compound; symmetry; case; theory; remark; core-level Cd 3d binding-energy shift (relative to the perfect crystal) [eV]
zinc-blende CdTe; F-43m; Os on Cd's site, charge +2, atom: Cd with 4 Te at 2.81 to 2.98 Å, 4.6 Å from the defect; PBEsol ΔSCF on r2SCAN geometries; such values missed their lab check, which had only other elements; 0.43